{"compound": "Al3InP3Sb", "space_group": "Pmm2", "system": "+1% uniaxial strain along [001]", "method": "r2SCAN", "calculated band gap [eV]": 1.14}